Calculated properties

With PET-OMat-S (machine-learned potential), we obtain for Gd2RbCsSe4 (P2/m) a mixing enthalpy with respect to R-3m RbGdSe2 and R-3m CsGdSe2 of 4.488 meV/atom.